1. orthorhombic K$_{2}$LiAlP$_{2}$ (space group Ibam), point defect $\mathrm{C_{P}}$: HSE06 ε(+1/0) − E$_{v}$ 0.15 eV, E$_{c}$ − ε(+1/0) 2.49 eV, ε(0/-1) − E$_{v}$ 1.04 eV, E$_{c}$ − ε(0/-1) 1.61 eV
2. trigonal CaTiTeO$_{6}$ (space group P312), point defect $\mathrm{Ti_{Ca}}$: HSE06 (remark: further charges may be stable) ε(+2/+1) − E$_{v}$ 2.41 eV, E$_{c}$ − ε(+2/+1) 1.88 eV, ε(+1/0) − E$_{v}$ 3.72 eV, E$_{c}$ − ε(+1/0) 0.58 eV
3. LiInSe2 (space group Pna21), Mg on In's site: HSE06 ε(+1/-1) − E$_{v}$ 0.60 eV, E$_{c}$ − ε(+1/-1) 2.05 eV
4. Ca6Sb2AsP (space group P21/c), Sb on As's site: HSE06 ε(+1/0) − E$_{v}$ 0.00 eV, E$_{c}$ − ε(+1/0) 1.69 eV
5. ordered inverse spinel dizinc stannate (space group P4$_{1}$22), point defect $\mathrm{Ho_{Zn}}$, Wyck. 4c, x/a = 0.25, y/b = 0.25, z/c = 0.38: HSE06 (remark: 4f levels left out) ε(+1/0) − E$_{v}$ 3.29 eV, E$_{c}$ − ε(+1/0) 0.03 eV
6. monoclinic CuZnGaSe$_{3}$ (space group Cm), point defect $\mathrm{Mg_{Cu}}$: HSE06 ε(+1/0) − E$_{v}$ 1.18 eV, E$_{c}$ − ε(+1/0) 0.01 eV
7. tetragonal Zn$_{3}$P$_{2}$S$_{8}$ (space group P$\bar{4}$n2), point defect $\mathrm{v_{S}}$, Wyckoff 8i, at 0.03 0.24 0.37 in direct coordinates: r2SCAN with HSE06 band edges (remark: further charges may be stable) ε(+2/+1) − E$_{v}$ 0.38 eV, E$_{c}$ − ε(+2/+1) 3.08 eV, ε(+1/0) − E$_{v}$ 0.69 eV, E$_{c}$ − ε(+1/0) 2.76 eV
8. Sc2Te3 (space group Fddd), Mg on Sc's site, site 16g at 0.12 0.12 0.37: r2SCAN+rVV10 with HSE06 band edges ε(0/-1) − E$_{v}$ 0.01 eV, E$_{c}$ − ε(0/-1) 0.59 eV